First-principles data

| crystal | space group | system | theory | remark | result |
|---|---|---|---|---|---|
| molybdenum monocarbide (MoC) | P-6m2 | nickel atom occupying a carbon lattice site (Ni_{C}) | PBEsol on r2SCAN geometries | not checked against measurements | solution energy (against bulk Ni and diamond) 4.73 eV |
| Ru2Al3 | I4/mmm | Hf on Ru's site, rich limits set by the pure elements or spontaneous vacancies, ignoring other compounds | optB86b-vdW on r2SCAN geometries | not checked against measurements | solution energy (Ru-rich, Hf from bulk Hf) 1.38 eV; solution energy (Al-rich, Hf from bulk Hf) -0.29 eV |
| titanium diboride (TiB₂) | P6/mmm | beryllium atom occupying a titanium lattice site (Be_{Ti}) | DFT (r2SCAN) | not checked against measurements; may not be converged with the cell's size | solution energy (against bulk Be and bulk Ti) 4.40 eV |
| TiSi2 | Cmcm | Pd on Si's site, the lowest of the inequivalent sites | optB86b-vdW on r2SCAN geometries | not checked against measurements | solution energy (against bulk Pd and bulk Si) -0.62 eV |